Simulation summary

[r2SCAN meta-GGA] aluminum zirconium nitride AlZr3N2 (space group No. 194), face: (0 0 1): surface energy of the lowest termination of (001) = 2.04 J/m², work function of the lowest termination of (001) = 4.05 eV